With r2SCAN+rVV10, we obtain for the band of the O-H stretch of weakly hydrogen-bonded OH bonded to Si (the higher in wavenumber of 2 such; 2 modes per cell) at the reacting site before the step O-SiMe3* + Al2Me6 → O-Al2Me5* + SiMe4 (earlier: SiMe3(NMe2) binds at O-H and loses NMe2 as HNMe2) on α-cristobalite SiO2(101) with a single-silanol density of 4.9 nm⁻² (A_cell = 1.6 nm²) (remark: not checked against measurements) an infrared intensity (per cell, field normal to the surface) of 1.4 km/mol.